Computed values

Within PBEsol+SOC, Pt2CoAl4 (P4/mmm) is found to have a net magnetization of 0.2 μB per atom.